Sn3Zn3Te5Se in Cm was studied in DFT (LDA) (remark: doubtful: the gap is so narrow that the bands may be crossed or inverted), where its calculated band gap equals 0.11 eV.

Within DFT-HSE06, MoNi2Cu in P4/mmm (same cell size and shape as MoPt2Cu) is found to have a calculated band gap of 0.00 eV.

Ca4AsP11 in P1 was studied in DFT-r2SCAN, where its calculated band gap equals 1.39 eV.

quartz-type germanium(IV) oxide (shear strain of +6.75% between the [1-100] and [11-20] directions) was studied in DFT-HSE06, where its calculated band gap equals 5.38 eV. In experiments on unstrained GeO2 (hexagonal, quartz type, P3121), the band gap is 6.6 eV.

BiSb3SeTe5 in Cm was studied in DFT-HSE06, where its calculated band gap equals 0.40 eV.

gallium(III) antimonide-I was studied in DD-RSH-CAM, where its calculated band gap equals 0.73 eV. In experiments on it, the band gap is 0.68 eV (zinc-blende, direct).

Within evGW0@PBEsol, NaBrF2 in P63/mmc (12 GPa) is found to have a calculated band gap of 4.46 eV.

Pb6S5Te in C2/m was studied in B1WC, where its calculated band gap equals 0.86 eV.

Within DFT-HSE06, CdHg2In3Sb3S3 in Cm (remark: doubtful: the k-mesh, or the interpolation on it, may be too coarse) is found to have a calculated band gap of 0.36 eV.

LaGaSe2 in P21 was studied in HISS+SOC, where its calculated band gap equals 1.27 eV.

Within DD-r²SCANH, PbCd4TeSe4 in Cm is found to have a calculated band gap of 2.20 eV.

Within DFT-r2SCAN, Ca2NiAuIn4 in Amm2 is found to have a calculated band gap of 0.00 eV.

Within DFT (LDA), MgCdSi2P4 in I-4 (+2.4% equibiaxial strain in (001), other strain components zero) is found to have a calculated band gap of 1.28 eV.

2H-tungsten(IV) sulfide in P63/mmc (+2% strain applied along the [1-100] axis) was studied in GFN1-xTB (tight binding) (remark: doubtful: it relaxed to a cell whose proportions differ from the given one's by over 8%), where its calculated band gap equals 1.67 eV. Measurements on unstrained WS2 (P63/mmc) find a band gap of 1.4 eV (bulk, indirect).

Within PBEsol+DMFT, V3PtS3Se5 in P3m1 is found to have a calculated band gap of 0.00 eV.

Within DFT-HSE06, AuSb in I4/mmm is found to have a calculated band gap of 0.00 eV.